Simulation summary

Crystal & Symmetry & Case & Method & Remark & Result \\
\hline
monoclinic HfO$_{2}$ & P2$_{1}$/c & point defect Rh$_{Hf}$, net spin 2 μB at charge +1 and 1 μB at charge 0 & HSE06 hybrid DFT & the spin is unsure; such energies were too low in their lab check & vertical luminescence energy for conduction-band electron capture, initial defect charge +1 3.99 eV; E$_{abs}$ for electron photoemission to the conduction band from q = 0 (vertical) 5.55 eV \\
(Zn, W)-codoped w-GaN with Zn on 12.5% and W on 4.17% of cation sites & - & stress-free, one quasi-random Ga40Zn6W2N48 cell & HSE06 hybrid DFT & the same calculation in r2SCAN+rVV10 missed its lab check & basal-plane high-frequency permittivity ε$_{∞}$,11, 3 ∥ c 5.38; ε$_{∞}$,∥ 5.60 \\
AlCl3 adsorbate on a clean AlN(10-10) substrate & - & coverage 1.08 per nm², intact & r2SCAN+rVV10 & at best metastable, as a reacted form is lower in r2SCAN+rVV10 & nearest adsorbate Al–surface Al bond distance 2.44 angstrom; shortest bond length between an Cl atom of the adsorbate and an Al atom of the surface 2.34 angstrom; shortest bond length between an Al atom of the adsorbate and an N atom of the surface 1.99 angstrom; largest Δr(Al–Cl) upon adsorption 0.343 angstrom \\
amorphous In-Zn oxide (In:Zn = 1:5) & - & Zn atom (bonded to 4 O; 3.85 Å from the defect) at interstitial H (charge -1; as a hydroxyl; nearest metals Zn at 2.3 Å, Zn at 2.4 Å, Zn at 2.4 Å, Zn at 2.5 Å and In at 2.8 Å) & r2SCAN meta-GGA & not checked against measurements; a learned potential made the glass; it may ionize in a larger cell; metals trap two of the electrons, and in HSE06 such forms are almost never as stable as charge +1; without the cell's charged background, about 0.2 eV higher per unit of positive charge; with the core hole its sign may differ & initial-state ΔBE(Zn 1s) vs. the Zn mean in the defect-free film 0.12 eV; defect-induced initial-state shift in the Zn 1s binding energy of the same atom 0.07 eV \\